Simulation summary

Task: estimate the GGA-PBE result for Zr3TeSe3S2 (R3) (remark: doubtful: the gap is so narrow that the bands may be inverted).
Answer: hole mass (harmonic mean over directions) 0.306 m_e

Task: estimate the GGA-PBE result for CsO₂Y (P6₃/mmc).
Answer: hole mass (harmonic mean over directions) 1.058 m_e

Task: estimate the revPBE result for Hf3ZrO8 (P-43m) (remark: doubtful).
Answer: hole mass (harmonic mean over directions) 2.381 m_e

Experiment gives unstrained GaAs (zinc blende, F-43m) a hole mass of 0.5 m_e.
Task: estimate the GGA-PBEsol result for zinc-blende gallium monoarsenide (F4̄3m) (+4.5% [110]/[001] shear strain) (remark: doubtful: the gap is so narrow that the bands may be inverted).
Answer: hole mass (harmonic mean over directions) 0.083 m_e

Q: What does r²SCAN give for Al₃B₃N₈Sc₂ (Pm)?
A: The hole mass (harmonic mean over directions) is 1.364 m_e.

Task: estimate the r²SCAN result for cubic trilithium bismuthide (uniaxially strained by -1.5% along [111]).
Answer: hole mass (harmonic mean over directions) 0.221 m_e, energy relative to the unstrained cell 1.236 meV/atom and uniaxial stress, positive in tension -1.388 GPa

Q: What does GGA-PBEsol give for BaO₉Sr₂Ti₃ (P3̄m1) (+0.5% isotropic strain within the (0001) plane)?
A: The hole mass (harmonic mean over directions) is 1.131 m_e, the energy relative to the unstrained cell is 0.601 meV/atom and the mean in-plane stress, positive in tension is 1.861 GPa.

Q: What does PBE+D3(BJ) give for AgGeLiS₃ (P2₁)?
A: The hole mass (harmonic mean over directions) is 1.736 m_e.

Q: What does DFT-LDA give for In2Al3N5 (R3m)?
A: The hole mass (harmonic mean over directions) is 0.556 m_e.

Q: What does rev-vdW-DF2 give for ordered W₀.₅Mo₀.₅S₁.₅Se₀.₅ (P3m1) (-1% isotropic strain within the (0001) plane)?
A: The hole mass (harmonic mean over directions) is 0.772 m_e.

Q: What does rVV10 give for lithium nitrate (R3m)?
A: The hole mass (harmonic mean over directions) is 1.976 m_e.

Q: What does GGA-PBE give for ordered Hf₀.₅Ti₀.₅O₂ (P4̄m2) (lattice fixed to that of HfZrO₄)?
A: The hole mass (harmonic mean over directions) is 1.483 m_e.